Calculated properties

r2SCAN meta-GGA gives PbPd6Li [P63/mmc] a ΔEf of -0.2 eV/atom. r2SCAN meta-GGA gives Au4Zr12C9Sb6 [P-31m] a ΔEf of -0.7 eV/atom. r2SCAN meta-GGA gives VS [Cmcm] a ΔEf of -1.3 eV/atom. As measured, VS (phase not stated) has a formation enthalpy of -188 kJ/mol (298 K). r²SCAN+rVV10 predicts that NaLa3GeTe3 [I4132] has a ΔEf of -1.6 eV/atom. r²SCAN+rVV10 gives AlLaCaSiTe2 [R-3m] a ΔEf of -1.1 eV/atom. r2SCAN meta-GGA predicts that InAgO2 [R-3m] (no spin) has a ΔEf of -1.1 eV/atom. r2SCAN meta-GGA gives Mo4Ag12O17 [P2/m] a ΔEf of -1.1 eV/atom. r²SCAN+rVV10 predicts that Ba5K2F12 [P1] has a ΔEf of -3.9 eV/atom. r²SCANh predicts that Al2Ca2Ge2Te [P3m1] has a ΔEf of -0.9 eV/atom. r2SCAN meta-GGA predicts that ZrNpN2 [R-3m] has a ΔEf of -1.8 eV/atom. HSE06 hybrid DFT gives Sr2Si3O8 [P21/c] a ΔEf of -3.1 eV/atom. HSE06 hybrid DFT predicts that NbZr2O2N3 [Cmcm] has a ΔEf of -2.2 eV/atom. r2SCAN meta-GGA predicts that La2BN3 [P21/c] has a ΔEf of -1.5 eV/atom. r2SCAN meta-GGA predicts that BeCo2Fe2As2 [I4/m] has a ΔEf of 0.0 eV/atom. r2SCAN meta-GGA gives Sc8CsTe10 [P-3] a ΔEf of -1.4 eV/atom. r²SCAN+rVV10 predicts that SnTiPbO6 [P21/c] has a ΔEf of -2.1 eV/atom. r²SCAN+rVV10 gives Ag3VSe4 [P-43m] a ΔEf of -0.3 eV/atom. rev-vdW-DF2 predicts that SiPSe [C2] has a ΔEf of -0.3 eV/atom. r2SCAN meta-GGA predicts that Lu16Zr15O52(BO3)F [Pm] has a ΔEf of -3.6 eV/atom. r²SCAN+rVV10 gives CoPa [Cmcm] a ΔEf of -0.2 eV/atom. r²SCAN+rVV10 gives LiNb2S4 [R-3m] a ΔEf of -1.4 eV/atom. r2SCAN meta-GGA gives Y3O4F [C2/m] a ΔEf of -4.0 eV/atom. r2SCAN meta-GGA gives Al35Si2P35 [P3m1] a ΔEf of -0.7 eV/atom. r2SCAN meta-GGA gives Cu2Ni3Lu [R3m] a ΔEf of -0.3 eV/atom. r2SCAN meta-GGA gives V3B7 [C2/m] a ΔEf of -0.7 eV/atom. r2SCAN meta-GGA predicts that Sn9Mg7F48 [R-3] has a ΔEf of -3.1 eV/atom. r2SCAN meta-GGA predicts that Zr2Ge3Te [Cmcm] has a ΔEf of -0.8 eV/atom. r²SCAN+rVV10 gives Cu2Ba3Ge2O3 [I4/mmm] a ΔEf of -1.7 eV/atom. r2SCAN meta-GGA gives SnIn2Ni3 [P6/mmm] a ΔEf of -0.2 eV/atom. r²SCAN+U gives NiRbO2 [C2/m] a ΔEf of -1.2 eV/atom. r²SCAN+rVV10 predicts that Cd31CmPTe23S8 [Cm] has a ΔEf of -0.6 eV/atom. r2SCAN meta-GGA predicts that KSr2Si3ON5 [P21/c] has a ΔEf of -1.5 eV/atom.